face-centered cubic palladium (110) (12.5 Å film) was studied in EAM (force field), where its surface energy equals 1.5 J/m². In the lab, Pd (fcc, Fm-3m) shows a mean surface energy of 2.1 J/m².
TaV4 (110) (C2/m) (8.1 Å film) was studied in PBEsol (remark: doubtful: it includes the strain energy of another functional's geometry), where its surface energy equals 2.7 J/m².
Within MACE-MPA-0 (machine-learned potential), face-centered cubic zirconium (001) (4.5 Å film) is found to have a surface energy of 1.3 J/m². Experiment gives Zr (α (hcp), P63/mmc) a mean surface energy of 1.9 J/m².
Within r2SCAN, antifluorite lithium sulfide (110) (Fm-3m) (4.0 Å film) is found to have a surface energy of 0.5 J/m².
The (0001) surface of alpha-quartz SiO2 (P3221) (10.9 Å film) was studied in PBEsol, where its surface energy equals 2.4 J/m². As measured, SiO2 (quartz, P3121) has a mean surface energy of 0.78 J/m² (powder).
Within r2SCAN+SOC, Si4TaTi (010) (Amm2) (5.3 Å film) (remark: doubtful: it includes the strain energy of another functional's geometry) is found to have a surface energy of 2.0 J/m².
ZrSi2-type hafnium digermanide (001) (5.6 Å film) was studied in r2SCAN, where its surface energy equals 1.4 J/m².
Within r2SCAN+D3(BJ)-ATM, a (11-20) slab of lithium niobite (LiNbO2) (4.3 Å film) (remark: doubtful: it includes the strain energy of another functional's geometry) is found to have a surface energy of 2.6 J/m².